{"formula": "amorphous hydrogenated silicon-rich nitride (SiN:H) with 13 atomic percent hydrogen (simulation cell Si52N56H16)", "case": "reaction Si-H + HF → Si-F + H2 of one molecule with one Si-H bond, at one 1.48 Å bond picked as typical, with the attacked Si bonded to 1 H, 2 N and 1 Si, and the leaving H to 1 Si", "xc": "transition-state theory on r2SCAN+rVV10", "remark": "not checked against measurements; the glass is a bond-switching model; no tunnelling or back reaction", "log10 of the pre-exponential factor in s⁻¹ at 900 °C, including the zero-point contribution": 13.0}
{"formula": "As2Se3 in the amorphous state", "case": "reaction As-As + H2O → As-OH + H-As of one molecule with one As-As bond, at one 2.57 Å bond picked as typical, with the attacked As bonded to 2 Se and 1 As, and the leaving As to 2 Se and 1 As at angles of 96° and 97° to the bond", "xc": "transition-state theory on r2SCAN+rVV10", "remark": "not checked against measurements; a learned potential made the glass; the highest of 2 saddles; a higher saddle may lie on the way; no tunnelling or back reaction", "log10 of the pre-exponential factor in s⁻¹ at 25 °C, including the zero-point contribution": 14.1, "log10 of the rate constant in s⁻¹ from the pre-reaction complex at 400 °C": -3.6, "log₁₀ of the pseudo-first-order rate constant per bond in s⁻¹, in equilibrium with gas at 1 bar and 400 °C": -9.5, "log10 of the pre-exponential factor in s⁻¹ at 400 °C, including the zero-point contribution": 12.9, "log10 of the rate constant in s⁻¹ from the pre-reaction complex at 900 °C": 3.1, "log₁₀ of the pseudo-first-order rate constant per bond in s⁻¹, in equilibrium with gas at 1 bar and 900 °C": -3.1}
{"formula": "Si4O5N2 in the amorphous state", "case": "reaction Si-O + HF → Si-F + H-O of one molecule with one Si-O bond, single typical site: bond length 1.59 Å, Si under attack with 4 O neighbors, departing O with 2 Si neighbors and a bond angle of 128°", "xc": "transition-state theory on r2SCAN+rVV10", "remark": "not checked against measurements; a learned potential made the glass; the attacked bond doesn't fully break; a higher saddle may lie on the way; no tunnelling or back reaction", "log10 of the pre-exponential factor in s⁻¹ at 25 °C, including the zero-point contribution": 12.9, "log10 of the rate constant in s⁻¹ from the pre-reaction complex at 400 °C": 0.8, "log₁₀ of the pseudo-first-order rate constant per bond in s⁻¹, in equilibrium with gas at 1 bar and 400 °C": -2.9, "log10 of the pre-exponential factor in s⁻¹ at 400 °C, including the zero-point contribution": 12.3, "log10 of the rate constant in s⁻¹ from the pre-reaction complex at 900 °C": 5.5, "log₁₀ of the pseudo-first-order rate constant per bond in s⁻¹, in equilibrium with gas at 1 bar and 900 °C": 0.7}
{"formula": "amorphous Si40C44H60 (SiC:H, [H] = 42 at.%)", "case": "reaction Si-Si + HF → Si-F + H-Si of one molecule with one Si-Si bond, at one representative 2.48 Å bond, attacked Si coordinated to 3 C and 1 Si, leaving Si coordinated to 3 C and 1 Si at 99°, 107° and 110° to that bond", "xc": "transition-state theory on r2SCAN+rVV10", "remark": "not checked against measurements; the glass is a bond-switching model; other bonds change too; the highest of 2 saddles; no tunnelling or back reaction", "log10 of the pre-exponential factor in s⁻¹ at 25 °C, including the zero-point contribution": 13.4, "log10 of the rate constant in s⁻¹ from the pre-reaction complex at 400 °C": -3.8, "log₁₀ of the pseudo-first-order rate constant per bond in s⁻¹, in equilibrium with gas at 1 bar and 400 °C": -7.8, "log10 of the pre-exponential factor in s⁻¹ at 400 °C, including the zero-point contribution": 12.6, "log10 of the rate constant in s⁻¹ from the pre-reaction complex at 900 °C": 2.9, "log₁₀ of the pseudo-first-order rate constant per bond in s⁻¹, in equilibrium with gas at 1 bar and 900 °C": -2.2}
{"formula": "hydrogenated amorphous silicon nitride (SiN:H) with 20% H (modelled as Si44N62H26)", "case": "reaction Si-H + H2S → Si-SH + H2 of one molecule with one Si-H bond, at one 1.47 Å bond picked for a low transition state, with the attacked Si bonded to 1 H and 3 N, and the leaving H to 1 Si", "xc": "transition-state theory on r2SCAN+rVV10", "remark": "not checked against measurements; the glass is a bond-switching model; other bonds change too; no tunnelling or back reaction", "log10 of the pre-exponential factor in s⁻¹ at 900 °C, including the zero-point contribution": 12.0}
{"formula": "Hf2Si2O5N2 in the amorphous state", "case": "reaction Si-O + HF → Si-F + H-O of one molecule with one Si-O bond, at one 1.6 Å bond picked for a low transition state, with the attacked Si bonded to 3 O and 1 N, and the leaving O to 1 Si and 1 Hf at an angle of 137° to the bond", "xc": "transition-state theory on r2SCAN+rVV10", "remark": "not checked against measurements; a learned potential made the glass; other bonds change too; the highest of 2 saddles; includes the molecule's move from another atom, where it may react more easily; the attacked bond doesn't fully break; no tunnelling or back reaction", "log10 of the pre-exponential factor in s⁻¹ at 25 °C, including the zero-point contribution": 11.9, "log10 of the pre-exponential factor in s⁻¹ at 400 °C, including the zero-point contribution": 12.5, "log10 of the pre-exponential factor in s⁻¹ at 900 °C, including the zero-point contribution": 12.7}
{"formula": "AlN in the amorphous state", "case": "reaction Al-N + H2 → Al-H + H-N of one molecule with one Al-N bond, one 1.79 Å bond screened for low product energy, nearest neighbours 4 N for the attacked Al and 3 Al for the leaving N, whose remaining bonds lie 107° and 136° from this one", "xc": "transition-state theory on r2SCAN+rVV10", "remark": "not checked against measurements; a learned potential made the glass; the attacked bond doesn't fully break; no tunnelling or back reaction", "log10 of the pre-exponential factor in s⁻¹ at 25 °C, including the zero-point contribution": 12.6, "log10 of the pre-exponential factor in s⁻¹ at 400 °C, including the zero-point contribution": 12.8, "log10 of the pre-exponential factor in s⁻¹ at 900 °C, including the zero-point contribution": 12.8}
{"formula": "Si40O40N18C10H14 model of amorphous SiOCN with 11 at.% hydrogen", "case": "reaction Si-N + HCl → Si-Cl + H-N of one molecule with one Si-N bond, at one Si–N bond (1.69 Å) chosen for its low-lying transition state, where the attacked Si has 2 O and 2 N neighbors and the leaving N has 1 H and 2 Si, at 117° and 135° to the bond", "xc": "transition-state theory on r2SCAN+rVV10", "remark": "not checked against measurements; the glass is a bond-switching model; the highest of 2 saddles; the attacked bond doesn't fully break; a higher saddle may lie on the way; no tunnelling or back reaction", "log10 of the pre-exponential factor in s⁻¹ at 25 °C, including the zero-point contribution": 10.2, "log10 of the rate constant in s⁻¹ from the pre-reaction complex at 400 °C": 5.0, "log₁₀ of the pseudo-first-order rate constant per bond in s⁻¹, in equilibrium with gas at 1 bar and 400 °C": 2.3, "log10 of the pre-exponential factor in s⁻¹ at 400 °C, including the zero-point contribution": 11.0, "log10 of the rate constant in s⁻¹ from the pre-reaction complex at 900 °C": 7.7, "log₁₀ of the pseudo-first-order rate constant per bond in s⁻¹, in equilibrium with gas at 1 bar and 900 °C": 3.6}